Relaxed structures from a DFT study of the ligand transfer O* + Hacac → O-H* + acac*, which hands acac to a top La atom (originally bonded to 6 O) on bare hexagonal La2O3(0001)

They can include metastable forms and reference structures, such as a clean host or a free molecule. Learned potentials proposed many of the starting structures, and made any amorphous part.

A slab (C5H8La36O56), relaxed in r2SCAN+rVV10 with the first 45 atoms held:
105
Lattice="11.7859 0 0 -5.893 10.2069 0 0 0 30" pbc="T T F"
O 1.963 1.134 6
O 5.891 1.134 6
O 9.82 1.134 6
O -0.001 4.536 6
O 3.927 4.536 6
O 7.856 4.536 6
O -1.966 7.938 6
O 1.963 7.938 6
O 5.891 7.938 6
La -0.001 2.267 6.603
La 3.928 2.267 6.603
La 7.856 2.267 6.603
La -1.965 5.67 6.603
La 1.963 5.67 6.603
La 5.892 5.67 6.603
La -3.93 9.072 6.603
La -0.001 9.072 6.603
La 3.928 9.072 6.603
O 3.926 0 8.106
O 7.855 0 8.106
O 11.784 0 8.106
O 1.962 3.402 8.106
O 5.891 3.402 8.106
O 9.819 3.402 8.106
O -0.002 6.805 8.106
O 3.926 6.805 8.106
O 7.855 6.805 8.106
La 1.96 1.131 9.585
La 5.888 1.131 9.585
La 9.817 1.131 9.585
La -0.005 4.533 9.585
La 3.924 4.533 9.585
La 7.853 4.533 9.585
La -1.969 7.936 9.585
La 1.96 7.936 9.585
La 5.888 7.936 9.585
O -0.004 2.265 10.241
O 3.924 2.265 10.241
O 7.853 2.265 10.241
O -1.968 5.668 10.241
O 1.96 5.668 10.241
O 5.889 5.668 10.241
O -3.933 9.07 10.241
O -0.004 9.07 10.241
O 3.924 9.07 10.241
O 1.96 1.133 12.034
O 5.893 1.131 12.027
O 9.814 1.134 12.037
O -0.006 4.537 12.013
O 3.927 4.535 12.028
O 7.851 4.531 12.036
O -1.964 7.933 12.025
O 1.956 7.937 11.999
O 5.887 7.93 12.033
La -0.008 2.28 12.674
La 3.934 2.267 12.683
La 7.848 2.268 12.704
La -1.968 5.664 12.692
La 1.957 5.677 12.676
La 5.889 5.661 12.696
La -3.927 9.062 12.671
La 0.005 9.067 12.683
La 3.908 9.062 12.674
O 3.875 6.82 14.15
O 1.964 10.151 14.15
O -1.926 3.414 14.154
O 1.945 3.421 14.169
O 5.859 3.382 14.154
O -3.92 6.833 14.163
O 0.027 6.806 14.158
O -1.974 10.191 14.177
O 5.895 10.197 14.187
La 1.944 1.12 15.637
La 9.843 1.116 15.646
La 3.902 4.531 15.648
La 5.891 7.958 15.637
La 5.877 1.122 15.697
La 0.006 4.531 15.67
La 7.872 4.547 15.727
La 1.964 7.934 15.673
La -1.969 7.951 15.656
O 7.883 2.239 16.186
O 5.854 5.695 16.206
O 0.003 2.259 16.293
O 3.889 2.26 16.277
O -1.947 5.69 16.255
O 1.965 5.666 16.314
O -3.934 9.071 16.322
O -0.009 9.069 16.29
O 3.934 9.066 16.301
H 6.885 2.702 18.21
O 7.404 4.266 18.322
O 6.148 2.052 18.438
H 3.612 1.428 18.572
H 7.297 6.764 18.654
C 6.421 4.829 18.867
C 5.18 2.729 19.04
H 5.536 6.776 18.987
C 5.262 4.083 19.244
C 6.487 6.286 19.202
C 4.039 1.888 19.466
H 4.444 4.584 19.742
H 3.278 2.473 19.977
H 4.396 1.088 20.119
H 6.678 6.394 20.275

A slab (C5H8La36O56), relaxed in r2SCAN+rVV10 with the first 45 atoms held:
105
Lattice="11.7859 0 0 -5.893 10.2069 0 0 0 30" pbc="T T F"
O 1.963 1.134 6
O 5.891 1.134 6
O 9.82 1.134 6
O -0.001 4.536 6
O 3.927 4.536 6
O 7.856 4.536 6
O -1.966 7.938 6
O 1.963 7.938 6
O 5.891 7.938 6
La -0.001 2.267 6.603
La 3.928 2.267 6.603
La 7.856 2.267 6.603
La -1.965 5.67 6.603
La 1.963 5.67 6.603
La 5.892 5.67 6.603
La -3.93 9.072 6.603
La -0.001 9.072 6.603
La 3.928 9.072 6.603
O 3.926 0 8.106
O 7.855 0 8.106
O 11.784 0 8.106
O 1.962 3.402 8.106
O 5.891 3.402 8.106
O 9.819 3.402 8.106
O -0.002 6.805 8.106
O 3.926 6.805 8.106
O 7.855 6.805 8.106
La 1.96 1.131 9.585
La 5.888 1.131 9.585
La 9.817 1.131 9.585
La -0.005 4.533 9.585
La 3.924 4.533 9.585
La 7.853 4.533 9.585
La -1.969 7.936 9.585
La 1.96 7.936 9.585
La 5.888 7.936 9.585
O -0.004 2.265 10.241
O 3.924 2.265 10.241
O 7.853 2.265 10.241
O -1.968 5.668 10.241
O 1.96 5.668 10.241
O 5.889 5.668 10.241
O -3.933 9.07 10.241
O -0.004 9.07 10.241
O 3.924 9.07 10.241
O 1.955 1.135 11.997
O 5.892 1.126 12.033
O 9.82 1.13 12.028
O 0.002 4.529 12.018
O 3.92 4.535 12.012
O 7.85 4.53 12.036
O -1.964 7.942 12.039
O 1.958 7.938 12.035
O 5.886 7.936 12.04
La 0.002 2.261 12.682
La 3.915 2.264 12.676
La 7.858 2.255 12.686
La -1.956 5.662 12.669
La 1.962 5.667 12.69
La 5.873 5.662 12.675
La -3.935 9.091 12.674
La 0.005 9.072 12.699
La 3.917 9.073 12.703
O 3.869 0.044 14.147
O 7.869 0.018 14.145
O 0.039 0.022 14.157
O -1.95 3.422 14.171
O 1.976 3.374 14.164
O 5.851 3.402 14.168
O -3.92 6.797 14.192
O -0.022 6.752 14.162
O 3.927 6.761 14.16
La 5.875 1.156 15.644
La 7.857 4.554 15.637
La -1.995 7.917 15.628
La 5.914 7.922 15.649
La 1.965 1.131 15.677
La 9.829 1.14 15.69
La -0.016 4.533 15.659
La 3.929 4.525 15.673
La 1.967 7.914 15.729
O 7.842 2.294 16.242
O -0.05 9.083 16.164
O 3.967 9.057 16.201
O -0.005 2.271 16.291
O 3.932 2.263 16.329
O 1.955 5.643 16.27
O -1.973 5.669 16.333
O 5.897 5.663 16.294
O -3.924 9.063 16.303
H 2.994 9.755 18.239
O 1.906 8.554 18.322
O 9.092 0.522 18.428
H 8.777 3.014 18.62
H -0.345 7.425 18.586
C 0.895 9.153 18.771
C 7.985 1.072 18.901
H -1.239 8.947 18.902
C 6.827 0.347 19.052
C -0.336 8.375 19.118
C 8.139 2.484 19.325
H 7.174 2.982 19.401
H 5.954 0.837 19.46
H -0.325 8.168 20.193
H 8.626 2.507 20.305

A slab (C5H8La36O56), relaxed in r2SCAN+rVV10 with the first 45 atoms held:
105
Lattice="11.7859 0 0 -5.893 10.2069 0 0 0 27.5" pbc="T T F"
O 1.963 1.134 6
O 5.891 1.134 6
O 9.82 1.134 6
O -0.001 4.536 6
O 3.927 4.536 6
O 7.856 4.536 6
O -1.966 7.938 6
O 1.963 7.938 6
O 5.891 7.938 6
La -0.001 2.267 6.603
La 3.928 2.267 6.603
La 7.856 2.267 6.603
La -1.965 5.67 6.603
La 1.963 5.67 6.603
La 5.892 5.67 6.603
La -3.93 9.072 6.603
La -0.001 9.072 6.603
La 3.928 9.072 6.603
O 3.926 0 8.106
O 7.855 0 8.106
O 11.784 0 8.106
O 1.962 3.402 8.106
O 5.891 3.402 8.106
O 9.819 3.402 8.106
O -0.002 6.805 8.106
O 3.926 6.805 8.106
O 7.855 6.805 8.106
La 1.96 1.131 9.585
La 5.888 1.131 9.585
La 9.817 1.131 9.585
La -0.005 4.533 9.585
La 3.924 4.533 9.585
La 7.853 4.533 9.585
La -1.969 7.936 9.585
La 1.96 7.936 9.585
La 5.888 7.936 9.585
O -0.004 2.265 10.241
O 3.924 2.265 10.241
O 7.853 2.265 10.241
O -1.968 5.668 10.241
O 1.96 5.668 10.241
O 5.889 5.668 10.241
O -3.933 9.07 10.241
O -0.004 9.07 10.241
O 3.924 9.07 10.241
O 1.96 1.132 12.034
O 5.893 1.131 12.028
O 9.814 1.134 12.037
O -0.006 4.538 12.013
O 3.927 4.535 12.027
O 7.85 4.531 12.037
O -1.964 7.934 12.025
O 1.956 7.936 11.999
O 5.887 7.93 12.033
La -0.008 2.28 12.674
La 3.934 2.267 12.683
La 7.848 2.268 12.704
La -1.967 5.664 12.692
La 1.957 5.677 12.676
La 5.889 5.661 12.695
La -3.927 9.062 12.671
La 0.006 9.067 12.683
La 3.908 9.062 12.674
O 1.964 10.149 14.149
O -1.925 3.416 14.153
O 1.945 3.419 14.169
O 5.856 3.383 14.155
O -3.921 6.831 14.164
O 0.026 6.807 14.157
O 3.878 6.82 14.15
O -1.973 10.192 14.177
O 5.894 10.197 14.187
La 1.944 1.12 15.637
La 9.843 1.115 15.646
La 3.903 4.531 15.648
La 5.891 7.957 15.638
La 5.876 1.122 15.698
La 0.005 4.531 15.669
La 7.872 4.548 15.725
La 1.964 7.935 15.673
La -1.969 7.951 15.656
O 7.883 2.239 16.182
O 5.854 5.695 16.21
O 0.002 2.259 16.293
O 3.889 2.26 16.28
O -1.947 5.69 16.256
O 1.965 5.666 16.311
O -3.934 9.072 16.321
O -0.009 9.069 16.291
O 3.934 9.066 16.302
H 6.891 2.7 18.207
O 7.411 4.263 18.321
O 6.156 2.049 18.436
H 3.607 1.451 18.57
H 7.304 6.76 18.656
C 6.432 4.824 18.873
C 5.192 2.724 19.047
H 5.545 6.77 18.996
C 6.497 6.281 19.208
C 5.276 4.076 19.258
C 4.051 1.882 19.471
H 4.461 4.576 19.763
H 3.302 2.46 20.007
H 4.409 1.062 20.096
H 6.692 6.391 20.279

A slab (C5H8La36O56), relaxed in r2SCAN+rVV10 with the first 45 atoms held:
105
Lattice="11.7859 0 0 -5.893 10.2069 0 0 0 27.5" pbc="T T F"
O 1.963 1.134 6
O 5.891 1.134 6
O 9.82 1.134 6
O -0.001 4.536 6
O 3.927 4.536 6
O 7.856 4.536 6
O -1.966 7.938 6
O 1.963 7.938 6
O 5.891 7.938 6
La -0.001 2.267 6.603
La 3.928 2.267 6.603
La 7.856 2.267 6.603
La -1.965 5.67 6.603
La 1.963 5.67 6.603
La 5.892 5.67 6.603
La -3.93 9.072 6.603
La -0.001 9.072 6.603
La 3.928 9.072 6.603
O 3.926 0 8.106
O 7.855 0 8.106
O 11.784 0 8.106
O 1.962 3.402 8.106
O 5.891 3.402 8.106
O 9.819 3.402 8.106
O -0.002 6.805 8.106
O 3.926 6.805 8.106
O 7.855 6.805 8.106
La 1.96 1.131 9.585
La 5.888 1.131 9.585
La 9.817 1.131 9.585
La -0.005 4.533 9.585
La 3.924 4.533 9.585
La 7.853 4.533 9.585
La -1.969 7.936 9.585
La 1.96 7.936 9.585
La 5.888 7.936 9.585
O -0.004 2.265 10.241
O 3.924 2.265 10.241
O 7.853 2.265 10.241
O -1.968 5.668 10.241
O 1.96 5.668 10.241
O 5.889 5.668 10.241
O -3.933 9.07 10.241
O -0.004 9.07 10.241
O 3.924 9.07 10.241
O 1.955 1.135 11.997
O 5.891 1.126 12.032
O 9.82 1.129 12.028
O 0.002 4.529 12.019
O 3.92 4.534 12.012
O 7.85 4.531 12.036
O -1.963 7.942 12.039
O 1.959 7.938 12.036
O 5.885 7.936 12.04
La 0.003 2.261 12.682
La 3.915 2.263 12.676
La 7.857 2.255 12.685
La -1.956 5.662 12.669
La 1.962 5.667 12.69
La 5.873 5.662 12.675
La -3.934 9.091 12.674
La 0.005 9.072 12.699
La 3.917 9.074 12.703
O 3.869 0.042 14.146
O 7.867 0.022 14.145
O 0.041 0.024 14.155
O -1.952 3.42 14.173
O 1.974 3.374 14.164
O 5.854 3.402 14.169
O -3.921 6.798 14.192
O -0.021 6.754 14.162
O 3.927 6.759 14.16
La 5.877 1.156 15.645
La 7.857 4.553 15.638
La -1.994 7.917 15.629
La 5.915 7.921 15.649
La 1.964 1.131 15.678
La 9.828 1.141 15.69
La -0.016 4.532 15.66
La 3.93 4.526 15.673
La 1.966 7.914 15.728
O 7.842 2.294 16.248
O -0.049 9.084 16.167
O 3.967 9.057 16.196
O -0.005 2.271 16.292
O 3.932 2.263 16.328
O 1.955 5.643 16.27
O -1.972 5.668 16.331
O 5.898 5.663 16.295
O -3.924 9.062 16.304
H 3.001 9.75 18.236
O 1.914 8.547 18.32
O 9.098 0.516 18.428
H 8.766 3.009 18.622
H -0.335 7.415 18.585
C 0.905 9.143 18.777
C 7.993 1.062 18.912
H -1.229 8.934 18.917
C 6.837 0.334 19.066
C -0.324 8.361 19.124
C 8.147 2.473 19.34
H 7.181 2.964 19.439
H 5.966 0.822 19.481
H -0.308 8.145 20.198
H 8.656 2.494 20.308
